Calculated properties

crystal & system & functional & remark & result \\
\hline
amorphous HfO$_2$ with 6.7 OH/nm² & reaction O-H* + Hf(MeCp)2Me2 → O-Hf(MeCp)2Me* + CH4 (Hf(MeCp)2Me2 = dimethylbis(methylcyclopentadienyl)hafnium) at a full inhibitor layer of (dimethylamino)trimethylsilane (bound by SiMe3(NMe2) + H* → SiC3H9* + C2H7N; 2.5 per nm²), less one molecule per cell,, 1.19 nm² cell, gas at 10 Pa & transition-state theory on rev-vdW-DF2//r2SCAN+rVV10 & not checked against measurements; one patch of a glass that a learned potential made; with estimated vibrations & Arrhenius activation energy referenced to the adsorbed state at 250 °C 1.43 eV; log10[k(250 °C)/s⁻¹] for the adsorbed precursor state reacting -2.2; log10 of the reactive sticking coefficient at 250 °C -13.1 \\
amorphous Si3N4 with 4.3 NH2 and 4.3 NH per nm² & reaction N-H* + TiCl4 → N-TiCl3* + HCl at a full inhibitor layer of acetylacetone (enol) (bound by Hacac + NH2* → C5H7O2* + NH3; 3.4 per nm²), less one molecule per cell,, 1.16 nm² cell, gas at 10 Pa & transition-state theory on ωB97M-V//r2SCAN+rVV10 & not checked against measurements; its edge-sharing tetrahedra may be unusually reactive; one patch of a glass that a learned potential made; the slab has a lower form; with estimated vibrations & Arrhenius activation energy referenced to the adsorbed state at 250 °C 1.82 eV; log10[k(250 °C)/s⁻¹] for the adsorbed precursor state reacting -4.4; log10 k$_r$ (reverse reaction, k$_r$ in s⁻¹) at 250 °C 11.9; log10 of the reactive sticking coefficient at 250 °C -12.8 \\
AlN(0001) with 0.75 ML NH$_2$ + 0.25 ML NH$_3$ on the surface Al atoms & reaction N-H* + MoOCl4 → N-MoOCl3* + HCl, 1.00 nm² cell, gas at 10 Pa & transition-state theory on optB88-vdW//r2SCAN+rVV10 & r2SCAN+rVV10 missed its lab check on sticking probabilities; an electron probably moves on adsorption; other bonds change too; the adsorbed molecule is an ion; the polar slab has an unscreened field & Arrhenius activation energy referenced to the adsorbed state at 250 °C 0.75 eV; log10[k(250 °C)/s⁻¹] for the adsorbed precursor state reacting 4.3 \\
methylated amorphous SiO$_2$ as a model for SiOCH, with 2.8 Si–CH$_3$ nm⁻² and 1.4 OH nm⁻² & reaction O-H* + Ru(tmm)(CO)3 → O-Ru(CO)3(tmm·H)* (Ru(tmm)(CO)3 = tricarbonyl(trimethylenemethane)ruthenium) at a full inhibitor layer of pivalic acid (bound by tBuCOOH + OH* → C5H9O2* + H2O; 0.7 per nm²), 1.45 nm² cell, gas at 10 Pa & transition-state theory on rev-vdW-DF2//r2SCAN+rVV10 & not checked against measurements; one patch of a glass that a learned potential made; the slab may have a lower form; with estimated vibrations & Arrhenius activation energy referenced to the adsorbed state at 250 °C 1.42 eV; log10[k(250 °C)/s⁻¹] for the adsorbed precursor state reacting -0.6; log10 k$_r$ (reverse reaction, k$_r$ in s⁻¹) at 250 °C 4.4; log10 of the gross forward rate per site in s⁻¹ at 250 °C, not corrected for the reverse reaction -10.3 \\
bare Ru(0001) & reaction BuPO3H2 → O2P(OH)Bu* + H* (by O-H scission; BuPO3H2 = butylphosphonic acid), 1.01 nm² cell, gas at 10 Pa & transition-state theory on r2SCAN+rVV10 & this method missed its lab check on sticking probabilities & Arrhenius activation energy referenced to the adsorbed state at 250 °C 0.11 eV; log10 of the first-order pre-exponential factor for reaction of the adsorbed species in s⁻¹ at 250 °C 12.6; log10[k(250 °C)/s⁻¹] for the adsorbed precursor state reacting 11.5; log10 k$_r$ (reverse reaction, k$_r$ in s⁻¹) at 250 °C 0.4; log10 of the reactive sticking coefficient at 250 °C 0.0 \\
amorphous Al$_2$O$_3$ with 7.2 OH/nm² & reaction [C6H6N]* + Mo(CO)6 → [C6H6N]Mo(CO)5* + CO at a full inhibitor layer of aniline (bound by aniline + OH* → C6H6N* + H2O; 4.5 per nm²), less one molecule per cell,, 1.11 nm² cell, gas at 10 Pa & transition-state theory on r2SCAN+rVV10 & not checked against measurements; one patch of a glass that a learned potential made; the slab has a lower form; with estimated vibrations & Arrhenius activation energy referenced to the adsorbed state at 250 °C 1.70 eV; log10 of the first-order pre-exponential factor for reaction of the adsorbed species in s⁻¹ at 250 °C 12.3; log10[k(250 °C)/s⁻¹] for the adsorbed precursor state reacting -4.1; log10 k$_r$ (reverse reaction, k$_r$ in s⁻¹) at 250 °C 6.1; log10 of the reactive sticking coefficient at 250 °C -17.0 \\
Mo (110), bare & reaction MoO2Cl2 → MoO2Cl2* (between the inhibitors) at a full inhibitor layer of trimethoxy(propyl)silane (bound by Si(nPr)(OMe)3 → SiC5H13O2* + CH2O* + ½ H2; 2.0 per nm²), 1.54 nm² cell, gas at 10 Pa & transition-state theory on r2SCAN+rVV10 & not checked against measurements; from a constrained structure, not a true saddle; the adsorbed precursor is ionized, so this holds only at about one per cell; the top may be a constrained point on the way into the layer; with estimated vibrations & Arrhenius activation energy referenced to the adsorbed state at 400 °C 0.07 eV; log10 of the first-order pre-exponential factor for reaction of the adsorbed species in s⁻¹ at 400 °C 11.8; log10[k(400 °C)/s⁻¹] for the adsorbed precursor state reacting 11.3 \\
Cu (111), bare & reaction H2 → H* + H*, 0.88 nm² cell, gas at 10 Pa & transition-state theory on rev-vdW-DF2//r2SCAN+rVV10 & r2SCAN+rVV10 missed its lab check on barriers & Arrhenius activation energy referenced to the adsorbed state at 250 °C 0.47 eV; log10[k(250 °C)/s⁻¹] for the adsorbed precursor state reacting 5.1; log10 k$_r$ (reverse reaction, k$_r$ in s⁻¹) at 250 °C 5.4; log10 of the reactive sticking coefficient at 250 °C -6.8 \\
amorphous TiO$_2$ with 4.1 OH/nm² & reaction O-H* + Hf(NMe2)4 → O-Hf(NMe2)3* + HNMe2 (Hf(NMe2)4 = tetrakis(dimethylamido)hafnium) at a full inhibitor layer of trimethoxy(propyl)silane (bound by Si(nPr)(OMe)3 + H* → SiC5H13O2* + CH4O; 2.0 per nm²), less one molecule per cell,, 1.46 nm² cell, gas at 10 Pa & transition-state theory on optB88-vdW//r2SCAN+rVV10 & not checked against measurements; from a constrained structure, not a true saddle; one patch of a glass that a learned potential made; with estimated vibrations & Arrhenius activation energy referenced to the adsorbed state at 250 °C 0.14 eV; log10[k(250 °C)/s⁻¹] for the adsorbed precursor state reacting 7.9; log10 k$_r$ (reverse reaction, k$_r$ in s⁻¹) at 250 °C 1.6; log10 of the reactive sticking coefficient at 250 °C -0.4 \\
W (110), bare & reaction Ru(tmm)(CO)3 → C7H5O3Ru* + H* (by C-H scission; Ru(tmm)(CO)3 = tricarbonyl(trimethylenemethane)ruthenium) at a full inhibitor layer of butylphosphonic acid (bound by BuPO3H2 → PC4H10O3* + ½ H2; 5.4 per nm²), less one molecule per cell,, 1.48 nm² cell, gas at 10 Pa & transition-state theory on r2SCAN+rVV10 & not checked against measurements; an unconfirmed saddle; the reference layer relaxed to a lower form; with estimated vibrations & Arrhenius activation energy referenced to the adsorbed state at 250 °C 1.54 eV; log10 of the first-order pre-exponential factor for reaction of the adsorbed species in s⁻¹ at 250 °C 10.3; log10[k(250 °C)/s⁻¹] for the adsorbed precursor state reacting -4.5; log10 k$_r$ (reverse reaction, k$_r$ in s⁻¹) at 250 °C 10.9; log10 of the reactive sticking coefficient at 250 °C -18.6 \\
Si(100)-(2×1), with one OH and one H on each dimer, and every OH on the same side of the row & reaction O-H* + MoO2Cl2 → O-MoO2Cl* + HCl at a full inhibitor layer of (dimethylamino)trimethylsilane (bound by SiMe3(NMe2) + H* → SiC3H9* + C2H7N; 3.4 per nm²), less one molecule per cell,, 1.18 nm² cell, gas at 10 Pa & transition-state theory on optB88-vdW//r2SCAN+rVV10 & not checked against measurements; an unconfirmed saddle; with estimated vibrations & Arrhenius activation energy referenced to the adsorbed state at 400 °C 0.87 eV; log10[k(400 °C)/s⁻¹] for the adsorbed precursor state reacting 6.7; log10 of the reactive sticking coefficient at 400 °C -4.8 \\
clean TiN(100) & reaction Ru(tmm)(CO)3 → Ru(tmm)(CO)2* + CO* (Ru(tmm)(CO)3 = tricarbonyl(trimethylenemethane)ruthenium) at a full inhibitor layer of butanal (bound by butanal → C4H7O* + ½ H2; 5.6 per nm²), 1.78 nm² cell, gas at 10 Pa & transition-state theory on optB88-vdW//r2SCAN+rVV10 & not checked against measurements; a higher saddle may lie on the way; from a constrained structure, not a true saddle; its electronic state is in doubt; the inhibitors move aside, over an unknown barrier; with estimated vibrations & Arrhenius activation energy referenced to the adsorbed state at 250 °C 2.37 eV; log10[k(250 °C)/s⁻¹] for the adsorbed precursor state reacting -11.5; log10 of the gross forward rate per site in s⁻¹ at 250 °C, not corrected for the reverse reaction -19.7 \\